Simulation summary

formula	functional	adhesion energy [meV Å⁻²]	interlayer distance d [Å]	interface dipole [eV]
bilayer with PtSe2 on top of WS2	r²SCAN+rVV10	15.96	3.459	0.011